Computed values

## V_O close to the interface in SiO2/Si(001) model 2, distance to interface 1 = 1.4 Å, in a-SiO2, Si coordination number 2
TASK results
remark: one site in one model; shallow levels aren't counted
equilibrium charge state for any Fermi level position in the Si gap: 0.00 e